According to r²SCAN, A-type Dy2O3 has a Pekar factor 1/ε_∞ − 1/ε_0 for hot-carrier cooling of 0.1864.